{"formula": "Ni at the Σ3 (111)[1-10] symmetric tilt grain boundary in fcc Rh", "case": "most stable site, one solute atom per 0.75 nm²", "xc": "r2SCAN meta-GGA", "closest Ni-Rh separation at the solute atom [Å]": 2.66, "Bader charge of solute Ni [e]": 0.28, "local magnetic moment of the Ni solute from Hirshfeld analysis [μ_B]": 0.91, "Voronoi volume of the Ni solute [Å3]": 13.4}